Computed values

| Crystal | Symmetry | Case | Theory | Remark | Result |
|---|---|---|---|---|---|
| NiAl | Pm-3m | free-standing 1.73 nm thick (111) film, 21 atomic layers, both faces Al-terminated | r²SCAN | not checked against measurements | excess energy over the bulk crystal (0 K, surplus atoms referred to Al metal) 0.138 eV/atom; excess energy per nominal surface area (0 K, surplus atoms referred to Al metal) 1.64 J/m² |
| Rh | Fm-3m | free-standing 0.8 nm diameter [111] nanowire, 24 atoms per repeat | r²SCAN | not checked against measurements; magnetic here, unlike the bulk, perhaps spuriously | excess energy over the bulk crystal (0 K) 1.174 eV/atom; excess energy per nominal surface area (0 K) 2.73 J/m² |
| TiAl | P4/mmm | free-standing 0.95 nm diameter [001] nanowire, indices of the four-atom cell, 18 atoms per repeat, as Al9Ti9 | RPBE on rescaled r2SCAN geometries | not checked against measurements | excess energy over the bulk crystal (0 K) 0.772 eV/atom; excess energy per nominal surface area (0 K) 1.79 J/m² |
| NiSi | Pnma | free-standing [100] nanowire (d = 0.64 nm), 14 atoms per repeat, as Ni7Si7 | PBEsol on rescaled r2SCAN geometries | not checked against measurements; partly reconstructed from the ideal cut | excess energy over the bulk crystal (0 K) 0.954 eV/atom; excess energy per nominal surface area (0 K) 2.08 J/m² |
| MoP | P-6m2 | suspended (10-10)-oriented film, 3.08 nm in thickness,, 22 atomic layers, unlike faces with the top one P-terminated | RPBE on rescaled r2SCAN geometries | not checked against measurements | excess energy over the bulk crystal (0 K) 0.114 eV/atom; excess energy per nominal surface area (0 K) 1.93 J/m² |
| Cu | Fm-3m | free-standing [110] nanowire (d = 1.99 nm), 69 atoms per repeat | PBEsol on rescaled r2SCAN geometries | not checked against measurements | excess energy over the bulk crystal (0 K) 0.256 eV/atom; excess energy per nominal surface area (0 K) 1.80 J/m² |
| Al3Sc | Pm-3m | suspended (111)-oriented film, 4.95 nm in thickness,, 21 atomic layers | PBEsol on rescaled r2SCAN geometries | not checked against measurements | excess energy over the bulk crystal (0 K) 0.059 eV/atom; excess energy per nominal surface area (0 K) 1.39 J/m² |
| NbSi2 | P6222 | free-standing 0.66 nm thick (0001) film, 3 atomic layers | r²SCAN | not checked against measurements | excess energy over the bulk crystal (0 K) 0.654 eV/atom; excess energy per nominal surface area (0 K) 2.36 J/m² |
| WSi2 | I4/mmm | suspended (110)-oriented film, 2.27 nm in thickness,, 10 atomic layers | RPBE on rescaled r2SCAN geometries | not checked against measurements | excess energy over the bulk crystal (0 K) 0.160 eV/atom; excess energy per nominal surface area (0 K) 2.13 J/m² |
| Ag | Fm-3m | free-standing 1.19 nm thick (111) film, 5 atomic layers | r²SCAN | not checked against measurements | excess energy over the bulk crystal (0 K) 0.166 eV/atom; excess energy per nominal surface area (0 K) 0.91 J/m² |
| Au | Fm-3m | free-standing [100] nanowire (d = 1.07 nm), 21 atoms per repeat | RPBE on rescaled r2SCAN geometries | not checked against measurements | excess energy over the bulk crystal (0 K) 0.316 eV/atom; excess energy per nominal surface area (0 K) 0.74 J/m² |
| TiSi2 | Cmcm | free-standing [100] nanowire (d = 0.55 nm), 6 atoms per repeat, as Ti2Si4 | RPBE on rescaled r2SCAN geometries | not checked against measurements | excess energy over the bulk crystal (0 K) 1.231 eV/atom; excess energy per nominal surface area (0 K) 1.89 J/m² |
| CoAl | Pm-3m | suspended (110)-oriented film, 2.99 nm in thickness,, 15 atomic layers | RPBE on rescaled PBEsol geometries | not checked against measurements | excess energy over the bulk crystal (0 K) 0.095 eV/atom; excess energy per nominal surface area (0 K) 1.96 J/m² |
| PtSi | Pnma | free-standing 0.62 nm diameter [001] nanowire, 12 atoms per repeat, as Pt6Si6 | RPBE on rescaled r2SCAN geometries | not checked against measurements; partly reconstructed from the ideal cut | excess energy over the bulk crystal (0 K) 0.799 eV/atom; excess energy per nominal surface area (0 K) 1.29 J/m² |
| RuAl | Pm-3m | free-standing [110] nanowire (d = 0.98 nm), 24 atoms per repeat, as Al12Ru12 | RPBE on rescaled r2SCAN geometries | not checked against measurements | excess energy over the bulk crystal (0 K) 0.813 eV/atom; excess energy per nominal surface area (0 K) 2.35 J/m² |
| RhSi | P213 | free-standing [100] nanowire (d = 0.84 nm), 20 atoms per repeat, as Rh10Si10 | RPBE on rescaled r2SCAN geometries | not checked against measurements | excess energy over the bulk crystal (0 K) 0.562 eV/atom; excess energy per nominal surface area (0 K) 1.43 J/m² |
| TaAs | I41md | suspended (100)-oriented film, 1.72 nm in thickness,, 10 atomic layers | r²SCAN | not checked against measurements | excess energy over the bulk crystal (0 K) 0.303 eV/atom; excess energy per nominal surface area (0 K) 2.41 J/m² |
| NbAs | I41md | free-standing 1.13 nm thick (112) film, 10 atomic layers, unlike faces with the top one Nb-terminated | RPBE on rescaled r2SCAN geometries | not checked against measurements | excess energy over the bulk crystal (0 K) 0.313 eV/atom; excess energy per nominal surface area (0 K) 1.58 J/m² |
| MoSi2 | I4/mmm | free-standing [100] nanowire (d = 0.56 nm), 6 atoms per repeat, as Mo2Si4 | PBEsol on rescaled r2SCAN geometries | not checked against measurements; partly reconstructed from the ideal cut | excess energy over the bulk crystal (0 K) 1.601 eV/atom; excess energy per nominal surface area (0 K) 2.72 J/m² |
| PtAl | P213 | suspended (100)-oriented film, 1.22 nm in thickness,, 10 atomic layers, both faces Al/Pt-terminated and cut 0.92 Å above the next Al/Pt layer | r²SCAN | not checked against measurements | excess energy over the bulk crystal (0 K) 0.230 eV/atom; excess energy per nominal surface area (0 K) 1.55 J/m² |
| Nb | Im-3m | suspended (110)-oriented film, 0.7 nm in thickness,, 3 atomic layers | r²SCAN | not checked against measurements | excess energy over the bulk crystal (0 K) 0.718 eV/atom; excess energy per nominal surface area (0 K) 2.21 J/m² |
| Al | Fm-3m | free-standing [100] nanowire (d = 1.27 nm), 32 atoms per repeat | r²SCAN | not checked against measurements | excess energy over the bulk crystal (0 K) 0.377 eV/atom; excess energy per nominal surface area (0 K) 1.21 J/m² |
| TiN | Fm-3m | free-standing [110] nanowire (d = 1.21 nm), 36 atoms per repeat, as Ti18N18 | r²SCAN | not checked against measurements; magnetic here, unlike the bulk, perhaps spuriously | excess energy over the bulk crystal (0 K) 0.532 eV/atom; excess energy per nominal surface area (0 K) 2.70 J/m² |
| Pt | Fm-3m | free-standing [110] nanowire (d = 0.74 nm), 8 atoms per repeat | RPBE on rescaled PBEsol geometries | not checked against measurements | excess energy over the bulk crystal (0 K) 0.847 eV/atom; excess energy per nominal surface area (0 K) 1.62 J/m² |